With r2SCAN meta-GGA, we obtain for Ag substituting for Cu in RuCo2Cu in P4/mmm, #123 (1 out of 8) (remark: doubtful: it includes the strain energy of another functional's geometry) a substitution energy of 1.07 eV.
Calculations on Au substituting for Cu in Y2PdCuAl4 in Amm2, #38 (1 out of 4) with HSE06 hybrid DFT yield a substitution energy of -1.01 eV.
Calculations on Li substituting for Ga in chalcopyrite copper gallium telluride in I-42d, #122 (1 out of 8) with r2SCAN meta-GGA yield a substitution energy of -0.23 eV.
With SOGGA, we obtain for O substituting for N (site 1 of 3) in Nb3WCN3 in P3m1, #156 (1 out of 12) (remark: doubtful: it includes the strain energy of another functional's geometry) a substitution energy of -1.24 eV.
With BEEF-vdW, we obtain for S substituting for Te in FrKAg2Te2 in P-3m1, #164 (1 out of 8) (remark: doubtful: it includes the strain energy of another functional's geometry) a substitution energy of 0.09 eV.
With rev-vdW-DF2, we obtain for As substituting for Se (site 2 of 5) in ordered SnS0.75Se1.25 in P3m1, #156 (1 out of 15) (remark: doubtful) a substitution energy of 1.50 eV.
With PET-OMat-S (machine-learned potential), we obtain for Pd substituting for Ni in Ti2NiB2 in P4/mbm (1 in 8) a substitution energy of 0.18 eV.
With GGA-PBEsol, we obtain for Be substituting for Zn in spinel ZnGa2O4 in Fd-3m (1 in 4) a substitution energy of -1.43 eV.
Calculations on Cd substituting for Li in Li2CuAs in P-3m1 (1 in 36) with r²SCAN+SOC (remark: doubtful: it includes the strain energy of another functional's geometry) yield a substitution energy of 1.94 eV.
Calculations on P substituting for Se (site 6 of 6) in TiSnTaSe6 in P3m1, #156 (1 out of 24) with r²SCAN+D3(BJ) (remark: doubtful) yield a substitution energy of 0.89 eV.
With OFR2, we obtain for Zr substituting for Yb in YbPdPb in P-62m, #189 (1 out of 9) (remark: doubtful: it includes the strain energy of another functional's geometry) a substitution energy of 0.88 eV.
With SG4, we obtain for Si substituting for Ga (site 1 of 2) in AgAuGa2Se4 in I-4, #82 (1 out of 10) a substitution energy of 1.42 eV.
Calculations on B substituting for O in SrLa2AlO in P2/m, #10 (1 out of 6) with GGA-PBEsol yield a substitution energy of 7.43 eV.
Calculations on Hf substituting for Zr in ordered Zr0.25Ti0.75Au in P4mm, #99 (1 out of 4) with SevenNet-l3i5 (machine-learned potential) yield a substitution energy of -0.02 eV.
Calculations on Mn substituting for Sc in Ra2ScCuO4 in P4/mmm, #123 (1 out of 4) with r2SCAN meta-GGA yield a substitution energy of 4.30 eV.
With PET-OMat-S (machine-learned potential), we obtain for Zn substituting for Hg in Cu2HgGeS2Se2 in Fmm2, #42 (1 out of 4) a substitution energy of -1.05 eV.
Calculations on Ca substituting for La in tetragonal lanthanum vanadate (1 out of 6) with r2SCAN meta-GGA yield a substitution energy of 4.70 eV.
Calculations on Au substituting for Pd (next to 7 Mg, 6 Pd and 1 Sn) in Mg5Pd6Sn in P2/m, #10 (1 out of 12) with r²SCAN+D3(BJ)+SOC (remark: doubtful: it includes the strain energy of another functional's geometry) yield a substitution energy of 0.31 eV.
With HSE06 hybrid DFT, we obtain for Cl substituting for Se (site 2 of 2) in ordered ZnSe0.5Te0.5 in Pmm2, #25 (1 out of 6) (remark: doubtful: it includes the strain energy of another functional's geometry) a substitution energy of 1.60 eV.
With HSE06 hybrid DFT, we obtain for S substituting for Se in K2HgGeSe4 in I-42m (1 in 16) a substitution energy of -0.02 eV.
Calculations on Ru substituting for Cu in spinel GeCu2O4 in I41/amd, #141 (1 out of 8) with PET-OMat-S (machine-learned potential) (remark: doubtful: it relaxed to a cell whose proportions differ from the given one's by over 8%) yield a substitution energy of 0.96 eV.
Calculations on P substituting for Se (3-fold site) in In3Se4 in R-3m, #166 (1 out of 16) with HSE06+D3(BJ) yield a substitution energy of 1.40 eV.
Calculations on La substituting for Sc (8-fold site) in Sc4AgZnGa2 in R-3m (1 in 16) with GGA-PBEsol yield a substitution energy of 0.97 eV.
With GGA-PBEsol, we obtain for vanadium substituting for W in TaW2Mo2 in R-3m, #166 (1 out of 14) a substitution energy of -0.18 eV.